Simulation summary

| compound | symmetry | functional | formation energy per atom [eV/atom] |
|---|---|---|---|
| BaCdGa4O8 | P-31m | r2SCANh | -2.16 |